Calculated properties

| crystal | symmetry | method | CIELAB lightness L* | a* (CIELAB colour) | CIELAB b* | CIELAB chroma C* |
|---|---|---|---|---|---|---|
| Mn2AuC | P63/mmc | DFT-r2SCAN | 78 | 4 | 6 | 7 |